DFT results

HISS gives a Si vacancy with added H near the interface of SiO2 on the polar faces of 4H-SiC (interface 1 (SiO2 on the silicon face, (0001), of 4H-SiC), 3.2 Å into the 4H-SiC) (remark: one site in one model; a metastable level in HSE06; a broken-symmetry spin state; the same calculation in HSE06 missed its lab check) a transition level above valence band of 4H-SiC (0/-1) of 1.78 eV. CCSD(T)//ωB97X-D3(BJ) predicts that the gas-phase dissociative ionization e⁻ + Si(O)Me2 → SiMe2⁺ + O + 2 e⁻ (remark: not checked against measurements) has a thermochemical threshold energy at 0 K of 14.39 eV. CCSD(T)//ωB97X-D3(BJ) gives gaseous AlH(NMe3) (name: hydrido(trimethylamine)aluminium) (remark: not checked against measurements) a vertical ionization energy of 6.61 eV and an adiabatic ionization energy of 6.26 eV. RPA+rSE@PBEsol//r2SCAN+rVV10 gives the O atom adsorbed on pristine Ge(100) in the p(2×2) buckled-dimer reconstruction (surface concentration 0.78E14 cm-2) (remark: not checked against measurements; a bond of the surface opens) an adsorption energy (negative if bound) of -5.30 eV.